Calculated properties

The (010) surface of Sn2GeSi [Ama2] (12.1 Å film, hydrogen-capped) was studied in optB88-vdW (remark: doubtful: it includes the strain energy of another functional's geometry), where its surface energy referenced to the bulk and molecular H₂ equals 0.594 J m-2.
The (101) surface of Ge [P42/mnm] (9.7 Å film, hydrogen-capped) was studied in r²SCAN+D3(BJ) (remark: doubtful: it includes the strain energy of another functional's geometry), where its surface energy referenced to the bulk and molecular H₂ equals 0.351 J m-2.
Within DFT-r2SCAN, a (100)-oriented surface of GeSi₄Sn [I4̄m2, No. 119] (film thickness: 6.0 Å, termination: H) is found to have a surface energy referenced to the bulk and molecular H₂ of 0.196 J m-2.
A (100)-oriented surface of ordered Sn₀.₂₅Ge₀.₇₅ [P2/m, No. 10] (film thickness: 20.5 Å, termination: H) was studied in PET-OMat-S (machine-learned potential) (remark: doubtful: a label or description may not fit the structure that was computed), where its surface energy referenced to the bulk and molecular H₂ equals 0.222 J m-2.
A (110)-oriented surface of Ge₃Si₂Sn [Cmc2₁, No. 36] (film thickness: 7.9 Å, termination: H) was studied in DFT-r2SCAN, where its surface energy referenced to the bulk and molecular H₂ equals 0.223 J m-2.
The (100) surface of Sn3Ge2Si [I-4m2] (6.5 Å film, hydrogen-capped) was studied in PET-OMat-S (machine-learned potential), where its surface energy referenced to the bulk and molecular H₂ equals 0.293 J m-2.
A (100)-oriented surface of ordered Sn₀.₄Ge₀.₂Si₀.₄ [C2/m, No. 12] (film thickness: 10.4 Å, termination: H) was studied in DFT-PBEsol, where its surface energy referenced to the bulk and molecular H₂ equals 0.346 J m-2.
Within DFT-PBEsol, a (101̄0)-oriented surface of ordered Si₀.₅Sn₀.₅ [P3̄m1, No. 164] (film thickness: 7.3 Å, termination: H) is found to have a surface energy referenced to the bulk and molecular H₂ of 0.277 J m-2.
A (100)-oriented surface of Ge₅Si [P2₁/m, No. 11] (film thickness: 13.8 Å, termination: H) was studied in DFT-r2SCAN, where its surface energy referenced to the bulk and molecular H₂ equals 0.467 J m-2.
A (010)-oriented surface of GeSi₂Sn₃ [Cm, No. 8] (film thickness: 8.5 Å, termination: H) was studied in PET-OMat-S (machine-learned potential), where its surface energy referenced to the bulk and molecular H₂ equals 0.195 J m-2.
Within SOGGA, the (100) surface of SnGe [P21] (12.6 Å film, hydrogen-capped) (remark: doubtful: it includes the strain energy of another functional's geometry) is found to have a surface energy referenced to the bulk and molecular H₂ of 0.555 J m-2.
Within DFT-PBEsol, a (110)-oriented surface of ordered Ge₀.₇₅Si₀.₂₅ [P2₁/m, No. 11] (film thickness: 10.1 Å, termination: H) is found to have a surface energy referenced to the bulk and molecular H₂ of 0.363 J m-2.
Within vdW-DF2, the (010) surface of SnSiGe2 [Pmc21] (7.1 Å film, hydrogen-capped) (remark: doubtful: it includes the strain energy of another functional's geometry) is found to have a surface energy referenced to the bulk and molecular H₂ of 0.351 J m-2.
Within rev-vdW-DF2, the (100) surface of GeSi2 [P21/m] (11.0 Å film, hydrogen-capped) (remark: doubtful: it includes the strain energy of another functional's geometry) is found to have a surface energy referenced to the bulk and molecular H₂ of 0.850 J m-2.
A (100)-oriented surface of Ge₄SiSn [I4̄m2, No. 119] (film thickness: 4.1 Å, termination: H) was studied in DFT-PBEsol, where its surface energy referenced to the bulk and molecular H₂ equals 0.326 J m-2.
Within SevenNet-0 (machine-learned potential), a (010)-oriented surface of Ge₅Sn [P2₁/m, No. 11] (film thickness: 4.1 Å, termination: H) is found to have a surface energy referenced to the bulk and molecular H₂ of 0.074 J m-2.
Within DFT-HSE06, a (110)-oriented surface of Ge₂Sn [Imma, No. 74] (film thickness: 6.0 Å, termination: H) (remark: doubtful: it includes the strain energy of another functional's geometry) is found to have a surface energy referenced to the bulk and molecular H₂ of 0.341 J m-2.
Within TM, a (001)-oriented surface of ordered Ge₀.₄Si₀.₆ [C2/c, No. 15] (film thickness: 9.3 Å, termination: H) (remark: doubtful: it includes the strain energy of another functional's geometry) is found to have a surface energy referenced to the bulk and molecular H₂ of 0.286 J m-2.
Within DFT-PBEsol, a (100)-oriented surface of Ge₂Si₅ [C2/m, No. 12] (film thickness: 15.7 Å, termination: H) is found to have a surface energy referenced to the bulk and molecular H₂ of 0.382 J m-2.
A (100)-oriented surface of CGe₃Si₂ [I4̄m2, No. 119] (film thickness: 3.7 Å, termination: H) was studied in DFT (LDA) (remark: doubtful: it includes the strain energy of another functional's geometry), where its surface energy referenced to the bulk and molecular H₂ equals -0.148 J m-2.
A (001)-oriented surface of ordered Ge₀.₂Si₀.₈ [I4₁/amd, No. 141] (film thickness: 13.7 Å, termination: H) was studied in PET-OMAD-S (machine-learned potential), where its surface energy referenced to the bulk and molecular H₂ equals 0.388 J m-2.
A (100)-oriented surface of ordered Sn₀.₂Ge₀.₄Si₀.₄ [C2/m, No. 12] (film thickness: 10.1 Å, termination: H) was studied in DFT-r2SCAN, where its surface energy referenced to the bulk and molecular H₂ equals 0.329 J m-2.
A (001)-oriented surface of ordered Ge₀.₂₅Si₀.₇₅ [Pmmn, No. 59] (film thickness: 16.4 Å, termination: H) was studied in DFT-HSE06 (remark: doubtful: the cell's symmetry or starting geometry may have kept it from a lower structure), where its surface energy referenced to the bulk and molecular H₂ equals 0.572 J m-2.
Within DFT-PBEsol, the (001) surface of Ge4Si [I41/amd] (14.0 Å film, hydrogen-capped) is found to have a surface energy referenced to the bulk and molecular H₂ of 0.570 J m-2.
A (010)-oriented surface of Ge₂Si₃Sn [Cm, No. 8] (film thickness: 4.0 Å, termination: H) was studied in DFT-PBEsol, where its surface energy referenced to the bulk and molecular H₂ equals 0.243 J m-2.
A (010)-oriented surface of ordered Si₀.₅Ge₀.₂₅Sn₀.₂₅ [Fmm2, No. 42] (film thickness: 19.4 Å, termination: H) was studied in DFT-r2SCAN, where its surface energy referenced to the bulk and molecular H₂ equals 0.305 J m-2.
The (100) surface of Si [P21/m] (14.2 Å film, hydrogen-capped) was studied in WC (remark: doubtful: it includes the strain energy of another functional's geometry), where its surface energy referenced to the bulk and molecular H₂ equals 0.071 J m-2.